Calculated properties

compound & symmetry & functional & a-axis length [Å] & cell length c [Å] & mass density [g cm⁻³] & mean nearest-neighbour distance [Å] \\
\hline
tetragonal Ti$_3$RuCoCu & #99 & PBEsol & 3.008 & 9.002 & 7.485 & 2.588 \\